Simulation summary

| Crystal | Space group | Functional | ΔH_f [eV per atom] |
|---|---|---|---|
| zinc-blende SnC | F-43m | SevenNet-l3i5+D3(BJ) (machine-learned potential) | 0.70 |